Simulation summary

HfZrO4 (Cmmm), W on Hf's site
functional: HSE06
remark: spin-orbit coupling matters here, and is left out; less sure for a partly filled d or f shell; the host's gap may be too narrow
transition level above valence band (+2/+1): 3.04 eV
transition level below conduction band (+2/+1): 2.28 eV
transition level above valence band (+1/0): 3.64 eV
transition level below conduction band (+1/0): 1.68 eV
transition level above valence band (0/-1): 4.13 eV
transition level below conduction band (0/-1): 1.19 eV

free-standing ML WSi2N4 with O incorporated on an interior N lattice site
functional: dielectric-dependent range-separated hybrid r²SCAN
remark: one charge is never the lowest in HSE06 (negative U); such values missed their lab check
transition level above valence band (+1/0): 2.16 eV
transition level below conduction band (+1/0): 1.10 eV
transition level relative to the vacuum level (+1/0): -3.63 eV
transition level above valence band (0/-1): 2.28 eV
transition level below conduction band (0/-1): 0.98 eV
transition level relative to the vacuum level (0/-1): -3.51 eV

Sn substitutional at the Mo site of freestanding single-layer 2H-MoS2
functional: dielectric-dependent range-separated hybrid r²SCAN
remark: such values missed their lab check
transition level above valence band (-1/-2): 2.39 eV
transition level below conduction band (-1/-2): 0.37 eV
transition level relative to the vacuum level (-1/-2): -4.27 eV

indium monoarsenide, B interstitial defect (B_i)
functional: HSE06
remark: a charge may not be stable; a lower state may be missing; spin-orbit coupling matters here, and is left out; this method missed its lab check
transition level above valence band (+3/+1): 0.10 eV
transition level below conduction band (+3/+1): 0.33 eV

monoclinic hafnium(IV) oxide (P21/c, monoclinic), N interstitial defect paired with a H interstitial defect (N_i–H_i), total spin moment of 1 μB in the +1 charge state and 0 μB in the 0 charge state, with a metastable structure in the 0 charge state
functional: HISS
remark: one charge is never the lowest (negative U); this method missed its lab check
transition level above valence band (+1/0): 2.70 eV
transition level below conduction band (+1/0): 3.88 eV

Pt-substitutional Ni in freestanding ML 1T-PtS2
functional: r²SCAN+rVV10 + SOC
remark: such values missed their lab check
transition level above valence band (+1/0): -0.37 eV
transition level below conduction band (+1/0): 2.39 eV
transition level relative to the vacuum level (+1/0): -6.97 eV
transition level above valence band (0/-1): 1.68 eV
transition level below conduction band (0/-1): 0.33 eV
transition level relative to the vacuum level (0/-1): -4.92 eV

bixbyite diindium trioxide, In vacancy (VIn), In site, CN = 6 (O), d_avg = 2.19 Å, M = 1 μB (q = 0), 0 μB (q = -1)
functional: HISS
remark: one charge is never the lowest (negative U); this method missed its lab check
transition level above valence band (0/-1): 2.62 eV
transition level below conduction band (0/-1): 0.93 eV

an adatom of Sb on free-standing monolayer 2H-WS2
functional: dielectric-dependent range-separated hybrid r²SCAN
remark: a charge is only barely stable; such values missed their lab check
transition level above valence band (0/-1): 2.87 eV
transition level below conduction band (0/-1): 0.05 eV
transition level relative to the vacuum level (0/-1): -3.56 eV

substitutional Cr on the W site with an adjacent H adatom in freestanding single-layer 2H-WSe2
functional: r²SCAN+rVV10 + SOC
remark: the same atoms are lower as another defect; such values missed their lab check
transition level above valence band (+1/0): -0.38 eV
transition level below conduction band (+1/0): 1.79 eV
transition level relative to the vacuum level (+1/0): -5.47 eV
transition level above valence band (0/-1): 1.12 eV
transition level below conduction band (0/-1): 0.29 eV
transition level relative to the vacuum level (0/-1): -3.97 eV

C-type yttrium sesquioxide, Ba on the Y site (BaY), at the 8a Wyckoff position with 6 O nearest neighbours, average distance 2.28 Å
functional: HSE06
remark: the host's gap may be too narrow; not checked against measurements
transition level above valence band (+1/0): 0.51 eV
transition level below conduction band (+1/0): 5.14 eV
transition level above valence band (0/-1): 0.76 eV
transition level below conduction band (0/-1): 4.89 eV

quartz (silicon(IV) oxide) (P3221, trigonal), Ir on the Si site (IrSi)
functional: r²SCAN with HSE06 band edges
remark: spin-orbit coupling matters here, and is left out; less sure for a partly filled d or f shell; the host's gap may be too narrow
transition level above valence band (+1/0): 2.46 eV
transition level below conduction band (+1/0): 5.33 eV
transition level above valence band (0/-1): 4.47 eV
transition level below conduction band (0/-1): 3.33 eV

zinc monoxide, Ga on the Zn site (GaZn)
functional: HSE06 + a hydrogenic model with r²SCAN's band mass
remark: the host's gap may be too narrow; this method missed its lab check
transition level above valence band (+1/0): 2.51 eV
transition level below conduction band (+1/0): 0.03 eV
experiment: ZnO (P63mc): defect level below the conduction band = 54.5 meV (for Ga, donor, two-electron satellite photoluminescence); ZnO (wurtzite, P63mc): defect level below the conduction band = 0.06 eV (for Ga, donor)

CuAu-ordered GaAlAs2 (P-4m2, tetragonal), H on the As site (HAs), ordered alloy
functional: r²SCAN with HSE06 band edges
transition level above valence band (+2/0): 0.67 eV
transition level below conduction band (+2/0): 1.18 eV
transition level above valence band (0/-2): 1.32 eV
transition level below conduction band (0/-2): 0.53 eV

Y3Al5O12 garnet, W interstitial defect (W_i)
functional: DD-RSH-CAM
remark: a lower state may be missing; spin-orbit coupling matters here, and is left out; less sure for a partly filled d or f shell; an unsure finite-size correction; the host's gap may be too wide; this method missed its lab check
transition level above valence band (+6/+5): 2.14 eV
transition level below conduction band (+6/+5): 5.95 eV

I on Se's site in free-standing monolayer InSe
functional: r²SCAN+rVV10 + SOC
remark: a shallow level, mostly set by the cell's size; depends on the cell's size; such values missed their lab check
transition level above valence band (+1/0): 1.68 eV
transition level below conduction band (+1/0): 0.36 eV
transition level relative to the vacuum level (+1/0): -4.56 eV

3C-carborundum (F-43m, cubic), Mo on the Si site (MoSi)
functional: HSE06
remark: less sure for a partly filled d or f shell
transition level above valence band (+2/+1): 0.64 eV
transition level below conduction band (+2/+1): 1.58 eV
transition level above valence band (+1/0): 1.28 eV
transition level below conduction band (+1/0): 0.95 eV